Simulation summary

compound & case & method & kinetic energy of the OH along the normal (at 7.62 fs) [eV] & kinetic energy of the OH along the normal (at 16.37 fs) [eV] & kinetic energy of the OH along the normal (at 26.87 fs) [eV] & kinetic energy of the OH along the normal (at 41.87 fs) [eV] & kinetic energy of the OH along the normal (at 59.87 fs) [eV] & kinetic energy of the OH along the normal (at 80.87 fs) [eV] \\
\hline
GaAs(110) terminated by one OH per surface Ga atom and one H per surface As atom & recoil ejection of OH from the surface, single trajectory, recoil energy 4.743 eV, whole OH group kicked along the outward surface normal, 1 O–Ga bond to the surface, group's O atom 0.49 Å below the topmost atom, 1.35 nm² cell, 0 K & r2SCAN molecular dynamics & 3.70 & 2.34 & 1.35 & 0.83 & 0.54 & 0.39 \\